Simulation summary

r2SCAN gives LuRhGe in Pnma, orthorhombic a Rh–Ge nearest-neighbor distance of 2.51 Å and a Lu–Ge nearest-neighbor distance of 2.93 Å. r2SCAN predicts that Pd2CuAu in Fm-3m has a Pd–Au nearest-neighbor distance of 2.69 Å and a Pd–Cu nearest-neighbor distance of 2.69 Å. r2SCAN gives La₅Fe₂Bi in Fmmm, orthorhombic a nearest-neighbour Fe–Fe distance of 2.51 Å, a La–Fe nearest-neighbor distance of 3.04 Å and a La–Bi nearest-neighbor distance of 3.44 Å. r2SCAN gives CaCeO₂Te in I4mm, tetragonal a Ce–O nearest-neighbor distance of 2.22 Å, a Ca–O nearest-neighbor distance of 2.32 Å and a Ce–Te nearest-neighbor distance of 3.47 Å. r2SCAN+rVV10 predicts that C₁₇H₁₈O₂ in P2₁, monoclinic has a C–H nearest-neighbor distance of 1.08 Å, a C–O nearest-neighbor distance of 1.21 Å and a nearest-neighbour C–C distance of 1.34 Å. r2SCAN+rVV10 predicts that CuGaI₂Br₂ in P1, triclinic has a Ga–Br nearest-neighbor distance of 2.37 Å, a Cu–Br nearest-neighbor distance of 2.46 Å and a Ga–I nearest-neighbor distance of 2.56 Å. r2SCAN gives Yb₃Pt₂Ga₉ in Immm, orthorhombic a nearest-neighbour Ga–Ga distance of 2.53 Å, a Pt–Ga nearest-neighbor distance of 2.60 Å and an Yb–Ga nearest-neighbor distance of 3.03 Å. r2SCAN gives Pt6Cu5 in P1 a nearest-neighbour Cu–Cu distance of 2.58 Å and a Pt–Cu nearest-neighbor distance of 2.59 Å. r2SCAN+rVV10 predicts that C₃₂H₂₄N₂O₂ in P-1, triclinic has a C–H nearest-neighbor distance of 1.08 Å, a C–N nearest-neighbor distance of 1.32 Å, a C–O nearest-neighbor distance of 1.35 Å and a nearest-neighbour C–C distance of 1.37 Å. r2SCAN+rVV10 predicts that SrSiS₃ in P2₁/c, monoclinic has a Si–S nearest-neighbor distance of 2.06 Å and a Sr–S nearest-neighbor distance of 2.96 Å. r2SCAN gives bcc copper a nearest-neighbour Cu–Cu distance of 2.46 Å. r2SCAN+U predicts that Ba7Mn(BO3)6 in R-3 has a B–O nearest-neighbor distance of 1.36 Å, a Mn–O nearest-neighbor distance of 1.94 Å and a Ba–O nearest-neighbor distance of 2.63 Å. r2SCAN predicts that Tl₂Re₃S₆ in C2/c, monoclinic has a nearest-neighbour S–S distance of 2.12 Å, a Re–S nearest-neighbor distance of 2.39 Å and a Tl–S nearest-neighbor distance of 3.03 Å. r2SCAN+U gives Cu₂CoO₄ in Fd-3m, cubic a Co–O nearest-neighbor distance of 1.93 Å and a Cu–O nearest-neighbor distance of 1.99 Å. r2SCAN+rVV10 gives magnesium gallium selenide (MgGa₂Se₄) in P-42m, tetragonal a Ga–Se nearest-neighbor distance of 2.43 Å and a Mg–Se nearest-neighbor distance of 2.55 Å. r2SCAN gives Ca10Al6Ge9 in R-3m an Al–Ge nearest-neighbor distance of 2.50 Å and a Ca–Ge nearest-neighbor distance of 2.89 Å. r2SCAN gives YPd₄CuSn₂ in R-3m, rhombohedral a Pd–Cu nearest-neighbor distance of 2.53 Å, a Pd–Sn nearest-neighbor distance of 2.72 Å and an Y–Pd nearest-neighbor distance of 2.97 Å. r2SCAN predicts that La₂CuAgSi₂ in P-6m2, hexagonal has an Ag–Si nearest-neighbor distance of 2.52 Å, a Cu–Si nearest-neighbor distance of 2.52 Å and a La–Cu nearest-neighbor distance of 3.23 Å. r2SCAN gives V₂CrMn in Fm-3m, cubic a V–Cr nearest-neighbor distance of 2.54 Å and a V–Mn nearest-neighbor distance of 2.54 Å. r2SCAN predicts that Ca₂TiO₄ in Fddd, orthorhombic has a Ti–O nearest-neighbor distance of 1.82 Å and a Ca–O nearest-neighbor distance of 2.30 Å. r2SCAN predicts that barium zinc diphosphate (BaZnP₂O₇) in P-1, triclinic has a P–O nearest-neighbor distance of 1.49 Å, a Zn–O nearest-neighbor distance of 1.96 Å and a Ba–O nearest-neighbor distance of 2.70 Å. r2SCAN+rVV10 predicts that C7H7IO in Pca21 has a C–H nearest-neighbor distance of 1.08 Å, a C–O nearest-neighbor distance of 1.36 Å, a nearest-neighbour C–C distance of 1.39 Å and a C–I nearest-neighbor distance of 2.10 Å. r2SCAN predicts that Ti₂V₂Mo₃ in C2/m, monoclinic has a nearest-neighbour V–V distance of 2.60 Å, a V–Mo nearest-neighbor distance of 2.64 Å, a nearest-neighbour Mo–Mo distance of 2.68 Å and a Ti–Mo nearest-neighbor distance of 2.74 Å. r2SCAN+rVV10 predicts that ReTe₂Cl₁₂ in P-1, triclinic has a Te–Cl nearest-neighbor distance of 2.33 Å and a Re–Cl nearest-neighbor distance of 2.35 Å.